Simulation summary

At the a hydrogen-like model (on r2SCAN+rVV10's band mass) level, a Se dopant on a N site (Se_N) in rhombohedral Mg6AsPN2 in R32 (remark: a hydrogen-like estimate) shows an ionisation energy of the Se donor (E_CBM − ED) from HSE06 of 0.01 eV and a deepest defect transition level measured from the nearer of the VBM and CBM (HSE06) of 0.01 eV.
According to r2SCAN, trigonal NaZr2NS2 in P-3m1 has a crystallographic density Dx of 4.70 g/cm^3, an energy above the convex hull of competing phases of 21 meV atom⁻¹, a cohesive energy per atom of 5.66 eV/atom and a N(EF) of 0.13 per eV per atom.
At the r2SCAN level, a (131)-oriented surface of orthorhombic Ni5CuB6 in Amm2 (slab: large) shows an Ead of H using r²SCAN of -0.49 eV, an Ead of Cl using r²SCAN of -0.97 eV and a r2SCAN adsorption energy of H relative to that of Cl of 0.47 eV.
According to r2SCAN, rhombohedral Al2TiV3O8 in R-3m has a crystallographic density Dx of 4.49 g/cm^3, an energy above the convex hull of competing phases of 7 meV atom⁻¹, a cohesive energy per atom of 6.37 eV/atom and a N(EF) of 0.22 per eV per atom.
According to r2SCAN, a (100)-oriented surface of monoclinic HfGe7O16 in P2 has a surface energy per unit area of 1.14 J/m².
According to r2SCAN, SnGe9 in P21 has a net magnetic moment μ of 0.00 μ_B/atom.
According to PBEsol, with HSE06's band energies, monoclinic BeAl2SiP4 in Pc (carriers: holes) has a full-matrix-element hole mobility along the axis where it is largest of 230 cm2/V·s, a p-type weighted mobility μp(md*/m0)^(3/2) of 140 cm2/V·s, a hole momentum relaxation time of 91 fs, a p-type Seebeck coefficient magnitude predicted by that model for 10¹⁸ carriers/cm³ of 430 μV/K, an acoustic-phonon contribution to the hole resistivity, to the nearest 5% of 15 % and a hole density-of-states effective mass (HSE06 bands) of 0.78 m_e.
At the r2SCAN level, a (10-11)-oriented surface of hexagonal Ti2GaO in P63/mmc shows a surface energy per unit area of 1.44 J/m².